Calculated properties

According to rev-vdW-DF2, an ordered monolayer of the amine C18H39N (R-NH2 → RNH2*, R = octadecyl) on bare Cu(100) (5.26 molecules per nm², 2 per cell) (remark: this kind of calculation missed its lab check; such changes were mostly too negative; not every molecule is bonded to the surface) has a change in work function on coating of -2.17 eV.